Computed values

At the r²SCAN+rVV10 level, one Kr atom in a-SiO2 (solute at rest in its lowest-energy site in one amorphous cell, centred 3.54 Å from the nearest atom of the solute-free host, minimum solute–host separation r(Kr–O) = 3.55 Å) (remark: a learned potential made the glass) shows a harmonic wavenumber of the guest with the glass held still (highest mode) of 40 cm-1, a harmonic wavenumber of the guest with the glass held still (2nd highest mode) of 30 cm-1 and a harmonic wavenumber of the guest with the glass held still (3rd highest mode) of 20 cm-1.
According to DFT-HSE06, the V_B-V_N associate in zinc blende BN (most stable geometry for each charge state) (remark: not checked against measurements) has a transition level above valence band (0/-1) of 2.24 eV, a pressure coefficient of the transition level's height above the valence band (0/-1) of -31 meV/GPa and a pressure coefficient of the transition level's depth below the conduction band (0/-1) of 34 meV/GPa.
According to harmonic transition-state theory on RPBE//rev-vdW-DF2, the cleavage of adsorbed SiBrCl3 into adsorbed SiBrCl2 and one Cl adatom on the Si-terminated (021) face of TiSi2 in the C49 structure (lattice constants ordered a < c < b) has a log10 of the backward rate constant in s⁻¹ (300 °C, per site at unit coverages) of -1.5 and a log10 of the reaction probability per collision from the gas (300 °C) of -14.9.
According to B3LYP-D4/C-PCM with no outer waters, aqueous [VO(H2O2)(O2)2]⁻ (roughly pentagonal pyramidal, singlet, ligand bound by 4 O and 1 OH, protonated at O and coordinated O; ligand, in any protonation state: peroxide) has a highest harmonic wavenumber of 3665 cm-1.
According to DFT-r2SCAN, an O atom (bonded to 3 In and 1 Ga at 1.95 to 2.34 Å) in amorphous In-Ga-Zn-O (In:Ga:Zn = 2:1:2) (quenched structure 2, no defects) (remark: such values missed their lab check; a learned potential made the glass) has a quadrupole coupling C_Q of ¹⁷O of -1.17 MHz and a field-gradient asymmetry η of 0.77.
According to HSE06 on r²SCAN geometries, an In atom (neighbours O at 2.12, 2.14, 2.18, 2.19, 2.20 and 2.28 Å; nearest metal In at 3.13 Å; 2.72 Å from the defect) at interstitial H (charge 0; as H on metal; nearest metals Zn at 1.7 Å, In at 2.7 Å, In at 2.7 Å, In at 2.8 Å and In at 3.0 Å) in amorphous In-Ga-Zn-O (In:Ga:Zn = 4:1:1) (remark: a learned potential made the glass; this form is never the stable one in HSE06) has a net s spin on the atom (in its PAW sphere) of -0.003 electrons, a net p spin on the atom (in its PAW sphere) of -0.003 electrons and a net d spin on the atom (in its PAW sphere) of -0.001 electrons.
At the scalar-relativistic LDA level, the Zr–Sb pair (neutral atoms, isolated) (energy: CM frame, scattering: classical, potential: repulsive part, state: lowest found) (remark: not checked against measurements) shows a momentum-transfer cross section (at 100 eV) of 5.40 Å², a momentum-transfer cross section (at 300 eV) of 3.38 Å², a momentum-transfer cross section (at 1000 eV) of 1.87 Å² and a momentum-transfer cross section (at 3000 eV) of 1.00 Å².
According to DFT-r2SCAN, interstitial F at the metastable form of the coincidence interface of Si-terminated NiSi2(111) with O-terminated α-quartz SiO2(0001) (one solute atom per 0.88 nm², matched at 7:4 surface cells, rotated by 19.1°, SiO2 strained by 2.4% and 2.4%) (remark: this method missed its lab check; an idealized interface, with no sites tried inside the SiO2; the partner has distorted; the clean interface may be only metastable; the fracture surfaces are metastable; the conductor would break within itself first; the bare oxygen-rich face may have a lower form) has a Rice-Wang change in the work of separation per solute atom (negative if embrittling) (solute on the NiSi2 fracture surface) of -0.28 eV and a change in the work of separation per area (solute on the NiSi2 fracture surface) of -0.05 J/m².
At the RPBE//r²SCAN+rVV10 level, the reaction OH* + BuSH → SBu* + H2O (BuSH = butanethiol) on disordered RuO2 layer on Ru(0001), with 3.8 OH per nm² (a model of ruthenium's native oxide) (1.57 nm² cell) (remark: not checked against measurements; its electronic state is in doubt; one patch of a glass that a learned potential made) shows a reaction energy (from the separated reactants to the adsorbed products) of -0.44 eV.
According to RPBE + harmonic transition-state theory on rescaled r²SCAN geometries and vibrations, Cl_i migration in Mo in No. 229 (P_Cl2 = 1 bar, hypothetical dilute solution with compound formation suppressed) (remark: not checked against measurements) has a log10 of the permeability in atoms/(m s) (100 °C) of -69.7, a log10 of the permeability in atoms/(m s) (400 °C) of -30.9 and a log10 of the permeability in atoms/(m s) (800 °C) of -12.9.
At the HSE06 on r²SCAN geometries level, a Ga atom (bonded to 4 O; 2.47 Å from the defect) at interstitial H (charge +1; as a hydroxyl; nearest metals Ga at 2.5 Å, Ga at 2.7 Å, In at 2.8 Å, Ga at 3.3 Å and Ga at 3.9 Å) in amorphous InGaZnO4 with a low mass density of 4.75 g cm⁻³ (remark: such values missed their lab check; a learned potential made the glass; includes a lasting rearrangement of the glass) shows a quadrupole coupling C_Q of ⁷¹Ga of 20.5 MHz.
According to rev-vdW-DF2, the reaction NH3* → NH2* + H* on Rh(111) precovered with 1.9 acac per nm² (1.57 nm² cell, acac: acetylacetonate) has a N-H distance in the transition state (breaking bond) of 1.69 Å, a magnitude of the transition state's imaginary frequency (rigid slab) of 866 cm-1, a net Bader charge on the adsorbate in the transition state of -0.15 e and a zero-point correction to the forward barrier of -0.27 eV.
According to LAK with a full core hole on r²SCAN geometries, an O atom (neighbours In at 2.07 Å (which has 5 O), In at 2.12 Å (6 O), In at 2.23 Å (5 O), In at 2.28 Å (5 O); 2.43 Å from the defect) at an O vacancy (charge +2; the missing O was bonded to 3 In; nearest metals In at 2.1 Å, In at 2.4 Å, In at 2.5 Å, Ga at 3.1 Å and Zn at 3.5 Å) in amorphous In-Ga-Zn-O (In:Ga:Zn = 5:1:3) (smeared by 1 eV, energy axis anchored to the peak position measured for ZnO) (remark: such values missed their lab check; a learned potential made the glass) has an onset of the O K-edge absorption (where the cross-section reaches 0.25 Mb) of 531.42 eV, a centroid of the O K-edge absorption (over 528 to 548 eV) of 538.72 eV, a peak energy of the O K-edge absorption (1st of 4 peaks) of 532.6 eV, a peak energy of the O K-edge absorption (2nd of 4 peaks) of 537.5 eV, a peak energy of the O K-edge absorption (3rd of 4 peaks) of 540.7 eV and a peak energy of the O K-edge absorption (4th of 4 peaks) of 546.9 eV.
According to transition-state theory on r²SCAN+rVV10, the reaction [C2H3O2]* + MoOF4 → F* + [C2H3O2]MoOF3 at a full inhibitor layer of acetic acid (bound by AcOH + NH2* → C2H3O2* + NH3; 4.3 per nm²), less one molecule per cell, on amorphous Si3N4 with 4.3 NH2 and 4.3 NH per nm² (1.16 nm² cell, gas at 10 Pa) (remark: not checked against measurements; from a constrained structure, not a true saddle; its edge-sharing tetrahedra may be unusually reactive; one patch of a glass that a learned potential made; the slab has a lower form; with estimated vibrations) has a log10 of the prefactor of the reaction from the adsorbed state in s⁻¹ (400 °C) of 13.2 and a log10 of the rate constant of the reaction from the adsorbed state in s⁻¹ (400 °C) of -0.5.
According to DFT (LDA), perovskite SrTiO3 with 2 Zr for Ti in 8 formula units (one quasi-random cell, stress-free, space group Cmc21, pseudocubic axes a ≤ b ≤ c) (remark: the same calculation in r2SCAN+rVV10 missed its lab check; the cell is polar, so this may be a frozen ferroelectric's response; its symmetry isn't settled; omits the quantum motion that keeps real SrTiO3 non-polar) has a soft-mode frequency along a of 8 cm-1, a soft-mode frequency along b of 8 cm-1, a soft-mode frequency along c of 129 cm-1, a soft-mode share of the ionic permittivity along a of 0.98, a soft-mode share of the ionic permittivity along b of 0.98 and a soft-mode share of the ionic permittivity along c of 0.18.
According to r²SCAN+rVV10, a surface Hf atom (bonded to 6 O, and to Cl of the adsorbate; 1.6 Å below the adsorbate-free surface's top heavy atom; one of 3 alike) beside reacted SiCl4 (split into Cl3Si (on Hf and O) and Cl (on Hf)) on hydroxylated (-111) surface of monoclinic HfO2 with 2.3 terminal and 2.3 bridging OH groups per nm² (adsorbate coverage of 0.76 per nm²) (remark: other products may be lower) has a shortest bond length Hf-O of 1.98 Å, a longest bond length Hf-O of 2.35 Å and a bond length Hf-Cl (to the adsorbate) of 2.70 Å.
According to transition-state theory on rev-vdW-DF2//r²SCAN+rVV10, bis(ethylcyclopentadienyl)ruthenium adsorbed on a full inhibitor layer of bis(dimethylamino)dimethylsilane (bound by SiMe2(NMe2)2 + H* → SiC4H12N* + C2H7N; 1.8 per nm²) on amorphous Al2O3 with 7.2 OH per 100 Å² of surface (supercell area of 1.11 nm²) (remark: not checked against measurements; one patch of a glass that a learned potential made; the slab has a lower form; with estimated vibrations) has a Arrhenius activation energy of molecular desorption (250 °C) of 0.54 eV, a log10 of the rate constant of molecular desorption in s⁻¹ (150 °C) of 11.8 and a log10 of the rate constant of molecular desorption in s⁻¹ (250 °C) of 13.0.
At the RPBE//PBE0-D3(BJ) level, the gas-phase reaction Al(CH3CH(CH3)O)I2 → Al(CH3)I2 + CH3CHO (remark: the same calculation in ωB97M-V missed its lab check on main-group barriers) shows an activation enthalpy at 298 K (one step) of 133.8 kJ/mol.
According to ωB97M-V without VV10//ωB97X-D3(BJ), gaseous BH(NH2) (name: amidohydridoboron) (remark: not checked against measurements) has a mean static electronic polarizability of 4.46 Å³.
At the HSE06 (relaxed in HSE06) level, oxygen vacancy (V_O) in amorphous gallium zinc oxide with Ga:Zn = 1:5 (EF = E_CBM, μ = ½E(O2)) (remark: a learned potential made the glass; not checked against measurements) shows a standard deviation over samples of the lowest formation energy plus long-range migration barrier (charge +2) of 0.34 eV.
According to harmonic transition-state theory on optB88-vdW//rev-vdW-DF2, H2* + O* → OH* + H* on Ru(0001) predosed to 11.8 O per nm² (A = 1.02 nm²) (remark: the same calculation in rev-vdW-DF2 missed its lab check on clean surfaces' barriers; a stray imaginary mode, so a lower structure may lie near) has a log10 of the forward rate constant in s⁻¹ (200 °C, per site at unit coverages) of -0.4, a log10 of the forward rate constant in s⁻¹ (300 °C, per site at unit coverages) of 1.3 and a log10 of the forward rate constant in s⁻¹ (400 °C, per site at unit coverages) of 2.4.
At the ωB97M-V/SMD//B3LYP-D4 with 12 explicit outer waters level, aqueous [Cu(C3H4N2)(H2O)5]²⁺ (octahedral, doublet, ligand bound by 1 ring N, protonated at ring N; ligand, in any protonation state: pyrazole) shows a total intrinsic atomic orbital charge on the outer waters of 0.48 e.
At the DFT-r2SCAN level, the V_Ni–C complex in Ni3Al in No. 221 (C 5-fold coordinated to Ni, vacancy creation included, C from CH4 precursor giving off H2, Ni removed to its elemental phase) (remark: not checked against measurements; run without spin, though r2SCAN would give the crystal moments) shows a solution energy (without zero-point energy) of 2.48 eV and a solution energy (with zero-point energy) of 1.93 eV.
According to RPBE, beta-MoB in Cmcm (remark: not checked against measurements) has a ballistic conductance per area (across the (001) plane) of 1.22 ×10¹⁵ S/m², a ballistic conductance per area (across the (100) plane) of 0.913 ×10¹⁵ S/m², a ballistic conductance per area (across the (010) plane) of 0.974 ×10¹⁵ S/m², a ballistic conductance per area (across the (110) plane) of 0.931 ×10¹⁵ S/m², a ballistic conductance per area (across the (101) plane) of 1.05 ×10¹⁵ S/m² and a ballistic conductance per area (across the (011) plane) of 1.18 ×10¹⁵ S/m².